DFT results

AFQMC on cohesion (against r²SCAN+rVV10) predicts that β-SnSe [Cmcm] has an auxiliary-field quantum Monte Carlo correction to the cohesive energy of -0.05 eV per atom.
r²SCAN predicts that ReMnIr6 [#123] has a formation energy from the elements of -0.24 eV per atom.